Calculated properties

r²SCAN+rVV10 gives the reaction SiMe3Cl → SiMe3* + Cl* (SiMe3Cl = chlorotrimethylsilane) on bare Mo(110) slab (1.12 nm² cell) a transition-state Bader charge of the reacting Mo atom of 0.07 e, a transition-state Bader charge of the reacting Si atom of 2.70 e and a transition-state Bader charge of the reacting Cl atom of -0.77 e.